{"formula": "polar o-phase (Pca21) Hf0.5Zr0.5O2 (001) film with 6 layers of metal ions and vacuum on both sides", "case": "c-axis polar, Hf and Zr planes alternating, (1×2) cell, 2 OH⁻ adsorbed at the positive polar face and 2 H⁺ at the negative polar face, 2 Lu substituted for Hf and 1 O vacancy in each 53 Å² cell, dopants in the first cation layer of the positive polar face", "xc": "r²SCAN on r²SCAN+rVV10 geometries", "remark": "the same calculation in r2SCAN+rVV10 missed its lab check; includes a lasting rearrangement of the host; includes a rearrangement of a face with the dopants in the middle", "segregation energy per Lu atom from the film center, negative if favored [eV per Lu]": -0.021}